Simulation summary

Calculations on a neutral H interstitial in B20 NiSi [P213] (32-atom cell) with r²SCAN yield a density of states within about 0.4 eV of the Fermi level of 0.340 states/eV per atom. Calculations on a neutral Inᵢ center in cubic indium carbide InC [Fm3̄m, cubic] (32-atom host supercell) with r²SCAN yield a density of states within about 0.4 eV of the Fermi level of 0.475 states/eV per atom.